Simulation summary

BeF6 [I4/mmm]
functional: DFT (r2SCAN)
formation energy: -1.3 eV per atom

Ca2PdIn [Fm-3m]
functional: DFT (PBE)
formation energy: -0.5 eV per atom

ScTi2O4 [I4/mmm]
functional: DFT (r2SCAN)
formation energy: -3.1 eV per atom

CaCN3H3 [P-6]
functional: r²SCAN+rVV10
formation energy: -0.6 eV per atom